With GGA-PBEsol, we obtain for the 180° domain wall on (100) in polar orthorhombic (Pca21) Hf0.5Zr0.5O2 (with the tetragonal pattern kept and the polar layers in register, cations ordered in planes that alternate along b) (remark: not checked against measurements) a wall energy of 214.9 mJ/m², a barrier for the whole wall to move one step (with oxygen staying in its cation tetrahedron) of 100.4 mJ/m² and a change in polarization across the wall (with oxygen staying in its cation tetrahedron) of 109.1 μC/cm².
Calculations on the 180° domain wall on (010) in polar orthorhombic (Pca21) ZrO2 (with the tetragonal pattern kept and the polar layers in register) with r²SCAN+rVV10 (remark: not checked against measurements) yield a wall energy of 309.4 mJ/m², a barrier for the whole wall to move one step (with oxygen staying in its cation tetrahedron) of 28.8 mJ/m², a field that removes the barrier for the whole wall to move at 0 K (with oxygen staying in its cation tetrahedron) of 1.9 MV/cm, a change in polarization across the wall (with oxygen staying in its cation tetrahedron) of 107.4 μC/cm² and an expansion across the wall of 8 pm.
Calculations on the 180° domain wall on (21-30) in wurtzite ZnS (an IDB* with a kink every 2½ cells, whose step moves those kinks) with r²SCAN+rVV10 (remark: not checked against measurements) yield a wall energy of 195.9 mJ/m², a barrier for the whole wall to move one step of 88.1 mJ/m², a field that removes the barrier for the whole wall to move at 0 K of 22 MV/cm and a change in polarization across the wall of 128.5 μC/cm².
Calculations on the 180° domain wall on (31-40) in wurtzite AlN (an IDB* with a kink every 3½ cells, whose step moves those kinks, at -2% biaxial strain across the polar axis) with r²SCAN+rVV10 (remark: not checked against measurements) yield a wall energy of 314 mJ/m², a barrier for the whole wall to move one step of 181.8 mJ/m², a field that removes the barrier for the whole wall to move at 0 K of 32 MV/cm and a change in polarization across the wall of 289.3 μC/cm².